Calculated properties

crystal & system & method & remark & result \\
\hline
4H-SiC & silver at the silicon position, 4H polytype, charge 0, spin 3/2, on the hexagonal site of Si, about C3v symmetry, nucleus: Si with 4 C at 1.84 to 1.89 Å, 3.11 Å from the atom with the most spin, mean of 6 alike & HSE & - & Voronoi spin population of the atom 0.012 electrons; site-projected net spin of s character (PAW sphere) -0.002 electrons; net p-electron spin within the atom's projector augmented-wave sphere -0.004 electrons; d-projected spin magnetization within the atom's PAW sphere 0.010 electrons \\
diamond cubic Si & interstitial titanium atom, charge 0, spin 1, about C3v symmetry, nucleus: Si with 4 Si at 2.33 to 2.36 Å, 4.8 Å from the atom with the most spin, mean of 3 alike & HSE & the ground state is unsure & Voronoi spin population of the atom 0.006 electrons; site-projected net spin of s character (PAW sphere) 0.003 electrons; d-projected spin magnetization within the atom's PAW sphere 0.001 electrons \\
monoclinic HfO$_2$ & silicon at the hafnium position next to niobium at the hafnium position, charge 0, spin 1/2, about C1 symmetry, nucleus: Hf with 7 O at 2.06 to 2.24 Å, 3.42 Å from the atom with the most spin & DD-PBE0 on HSE06 geometries & - & Voronoi spin population of the atom 0.005 electrons \\